Computed values

Q: What does DFT-r2SCAN give for La$_{2}$Pt$_{3}$Zn$_{2}$ in Cmcm (remark: metallic, and in good metals electrons carry most of the heat)?
A: The bulk/shear modulus ratio is 4.86, the compressional wave velocity is 3.44 km/s, the transverse sound velocity is 1.38 km/s, the average sound velocity is 1.57 km/s, the Θ$_{D}$ is 169 K and the κ$_{L}$,min is 0.45 W/mK.

Task: estimate the DFT-r2SCAN result for MgRh$_{6}$Ge$_{4}$ in P$\bar{6}$m2 (remark: metallic, and in good metals electrons carry most of the heat).
Answer: bulk/shear modulus ratio 2.86, compressional wave velocity 5.46 km/s, transverse sound velocity 2.67 km/s, average sound velocity 3.00 km/s, Θ$_{D}$ 361 K and κ$_{L}$,min 0.99 W/mK

Task: estimate the r2SCAN+U result for LiCrW2O8 in C2/c.
Answer: bulk/shear modulus ratio 1.85, compressional wave velocity 5.60 km/s, transverse sound velocity 3.14 km/s, average sound velocity 3.49 km/s, Θ$_{D}$ 472 K and κ$_{L}$,min 1.4 W/mK

Q: What does r2SCAN+rVV10 give for ordered In$_{0.5}$Al$_{0.5}$Se in C2/c?
A: The bulk/shear modulus ratio is 1.76, the compressional wave velocity is 3.03 km/s, the transverse sound velocity is 1.72 km/s, the average sound velocity is 1.91 km/s, the Θ$_{D}$ is 192 K and the κ$_{L}$,min is 0.41 W/mK.

Task: estimate the DFT-r2SCAN result for Y$_{6}$Ni$_{20}$P$_{13}$ in P$\bar{6}$ (remark: metallic, and in good metals electrons carry most of the heat).
Answer: bulk/shear modulus ratio 2.09, compressional wave velocity 6.39 km/s, transverse sound velocity 3.45 km/s, average sound velocity 3.85 km/s, Θ$_{D}$ 486 K and κ$_{L}$,min 1.3 W/mK

Q: What does r2SCAN+U give for Ca$_{2}$Fe$_{2}$O$_{5}$ in Pnma?
A: The bulk/shear modulus ratio is 2.29, the compressional wave velocity is 7.35 km/s, the transverse sound velocity is 3.86 km/s, the average sound velocity is 4.32 km/s, the Θ$_{D}$ is 555 K and the κ$_{L}$,min is 1.6 W/mK.

Q: What does DFT-r2SCAN give for Cr$_{4}$GaC$_{2}$As in P$\bar{6}$m2 (remark: metallic, and in good metals electrons carry most of the heat)?
A: The bulk/shear modulus ratio is 1.65, the compressional wave velocity is 6.39 km/s, the transverse sound velocity is 3.70 km/s, the average sound velocity is 4.11 km/s, the Θ$_{D}$ is 535 K and the κ$_{L}$,min is 1.5 W/mK.

Q: What does DFT-r2SCAN give for Hf3ZrP4 in P3m1 (remark: metallic, and in good metals electrons carry most of the heat)?
A: The bulk/shear modulus ratio is 1.68, the compressional wave velocity is 5.59 km/s, the transverse sound velocity is 3.22 km/s, the average sound velocity is 3.57 km/s, the Θ$_{D}$ is 405 K and the κ$_{L}$,min is 0.97 W/mK.

Q: What does DFT-r2SCAN give for Ca$_{2}$Sb$_{2}$O$_{6}$(O$_{2}$) in P$\bar{1}$?
A: The bulk/shear modulus ratio is 2.78, the compressional wave velocity is 5.85 km/s, the transverse sound velocity is 2.88 km/s, the average sound velocity is 3.24 km/s, the Θ$_{D}$ is 398 K and the κ$_{L}$,min is 1.1 W/mK.

Task: estimate the DFT-r2SCAN result for EuIrIn$_{4}$ in Cmcm (remark: metallic, and in good metals electrons carry most of the heat).
Answer: bulk/shear modulus ratio 2.20, compressional wave velocity 3.42 km/s, transverse sound velocity 1.82 km/s, average sound velocity 2.04 km/s, Θ$_{D}$ 211 K and κ$_{L}$,min 0.48 W/mK

Q: What does DFT-r2SCAN give for SrLuCuSe3 in Cmcm?
A: The bulk/shear modulus ratio is 2.65, the compressional wave velocity is 3.52 km/s, the transverse sound velocity is 1.76 km/s, the average sound velocity is 1.98 km/s, the Θ$_{D}$ is 205 K and the κ$_{L}$,min is 0.47 W/mK.

Q: What does r2SCAN+rVV10 give for HfTeS4 in P2/m?
A: The bulk/shear modulus ratio is 1.49, the compressional wave velocity is 3.62 km/s, the transverse sound velocity is 2.16 km/s, the average sound velocity is 2.39 km/s, the Θ$_{D}$ is 248 K and the κ$_{L}$,min is 0.54 W/mK.

Q: What does DFT-r2SCAN give for ordered Sc$_{0.125}$Ga$_{0.875}$N in Cm?
A: The bulk/shear modulus ratio is 1.97, the compressional wave velocity is 7.42 km/s, the transverse sound velocity is 4.08 km/s, the average sound velocity is 4.55 km/s, the Θ$_{D}$ is 596 K and the κ$_{L}$,min is 1.7 W/mK.

Task: estimate the DFT-r2SCAN result for Fe$_{3}$Sn$_{7}$ in Im$\bar{3}$m (remark: metallic, and in good metals electrons carry most of the heat).
Answer: bulk/shear modulus ratio 2.21, compressional wave velocity 3.46 km/s, transverse sound velocity 1.83 km/s, average sound velocity 2.05 km/s, Θ$_{D}$ 221 K and κ$_{L}$,min 0.52 W/mK

Task: estimate the r2SCAN+rVV10 result for Ba$_{4}$Ga$_{2}$Te$_{2}$S$_{5}$ in P4/mbm.
Answer: bulk/shear modulus ratio 1.65, compressional wave velocity 3.92 km/s, transverse sound velocity 2.27 km/s, average sound velocity 2.52 km/s, Θ$_{D}$ 246 K and κ$_{L}$,min 0.51 W/mK

Q: What does r2SCAN+rVV10 give for SrSnAs in P4/nmm (remark: metallic, and in good metals electrons carry most of the heat)?
A: The bulk/shear modulus ratio is 1.78, the compressional wave velocity is 3.81 km/s, the transverse sound velocity is 2.16 km/s, the average sound velocity is 2.40 km/s, the Θ$_{D}$ is 231 K and the κ$_{L}$,min is 0.47 W/mK.